HSE06 hybrid DFT run on hydrogen interstitial near the heterointerface of an amorphous ZrO2 film on amorphous Al2O3, site in a-ZrO2 at 2.8 Å from interface no. 1, bound to 1 O in the +1 state and to 2 Zr in the -1 state (remark: one site in one model; a metastable level; the glass itself may hold the carrier; the H stays a proton, with its electrons on the stack's own atoms; its depth differs with its charge; this method missed its lab check; includes rebonding) finished: charge transition level above the a-ZrO2 VBM for 0 → +1, at the fixed geometry of the initial charge state = 3.50 eV, structural relaxation energy after vertical charging, q = 0 to q = +1 = 1.18 eV, configuration coordinate displacement ΔQ for the +1/0 transition = 6.2 amu^½ Å